Simulation summary

formula & space group & system & theory & result \\
\hline
TiMnFeGa & F-43m & (100) surface & r2SCAN+rVV10 & surface energy per unit area 2.1 J/m2 \\
Fe3Co4Al & P4/mbm & - & DFT-r2SCAN & ΔEf -0.3 eV per atom \\
Cu3MoO6 & Ia-3 & - & DFT-r2SCAN & largest atom-resolved magnetic moment 0.60 μ_B; μ_0M_s 0.00 T; energetic preference for ferromagnetism over the lowest-lying alternative ordering -8 meV per magnetic atom \\
Ni2TiO5 & P1 & - & r2SCAN+U & density ρ 5.20 g/cc; density of states at the Fermi energy 0.07 per eV per atom \\